Calculations on SnSiC2 (P63mc) with PET-OMat-S (machine-learned potential) yield a lowest zone-center optical phonon frequency (negative if imaginary) of 83.27 1/cm. Calculations on hexagonal CdTe with PET-MAD-S 1.6 (machine-learned potential) yield a lowest zone-center optical phonon frequency (negative if imaginary) of 29.81 1/cm.